DFT results

crystal, symmetry, system, theory, remark, result
Hf₃Se₈Te₂V₂, "P3m1, trigonal", +0.75% uniaxial strain along [1-100], PBE+D3(BJ), -, average DOS within approximately ±0.4 eV of the Fermi level 0.482 states/eV per atom; spin polarization near the Fermi level 55.83 %; largest atomic spin magnetic moment 1.345 Bohr magnetons; strain energy E_s 0.323 meV atom⁻¹; uniaxial stress σ (positive in tension) 0.618 GPa
S₂SeSn₂Te, "P3m1, trigonal", on the lattice of Mo2S2SeTe, rVV10, doubtful, average DOS within approximately ±0.4 eV of the Fermi level 0.492 states/eV per atom
Mo₃P, "I4̄2m, tetragonal", -, r2SCAN, -, average DOS within approximately ±0.4 eV of the Fermi level 0.662 states/eV per atom
C₇Ta₄WZr₂, "Cm, monoclinic", -, PBE, -, average DOS within approximately ±0.4 eV of the Fermi level 0.298 states/eV per atom
hexagonal CuSe, -, -, PBE+D2, -, average DOS within approximately ±0.4 eV of the Fermi level 0.330 states/eV per atom
LiMg₁₄Zr, "Amm2, orthorhombic", -, PBEsol, -, average DOS within approximately ±0.4 eV of the Fermi level 0.502 states/eV per atom
Nb₂O₅Rb, "Cmmm, orthorhombic", -, r2SCAN, -, average DOS within approximately ±0.4 eV of the Fermi level 0.207 states/eV per atom
W3Hf5Si6Ge2, Pmm2, +2.4% uniaxial strain along [010], PBE, -, average DOS within approximately ±0.4 eV of the Fermi level 0.416 states/eV per atom
Ni6AuCu2Sn3, Immm, +2% biaxial strain in the (100) plane, r2SCAN, -, average DOS within approximately ±0.4 eV of the Fermi level 0.522 states/eV per atom
ordered Sn₁.₅Ge₀.₅C, "P6₃mc, hexagonal", -, r2SCAN+D3(BJ), -, average DOS within approximately ±0.4 eV of the Fermi level 0.191 states/eV per atom
Ge₃Pt₂, "Pnma, orthorhombic", "+2.4% uniaxial strain along [001], other dimensions held", PBEsol, -, average DOS within approximately ±0.4 eV of the Fermi level 0.269 states/eV per atom; strain energy E_s 7.340 meV atom⁻¹; uniaxial stress σ (positive in tension) 5.745 GPa
Se₄TaTe₄W₃, "P3m1, trigonal", -, r2SCAN+rVV10, -, average DOS within approximately ±0.4 eV of the Fermi level 0.205 states/eV per atom